First-principles data

* OH-terminated a-SiO2, 4.1 OH/nm², etch step (*O)2SiF(OH) + HF(g) + H2O(g) → (*O)2SiF2 + H2O(g) + H2O(g) (HF replacing OH, with H2O as the proton's relay), site with one Si atom initially bonded to one F (1.59 Å) and three O (1.59, 1.61, 1.63 Å), 1.45 nm² surface cell: r2SCAN+rVV10 (remark: one patch of a glass that a learned potential made; one site of one small amorphous model; the reference surface relaxed to a lower form; the saddle covers only part of the step; the surface is metastable, as it has a lower form) lower bound on the imaginary frequency of the transition state 190 cm^-1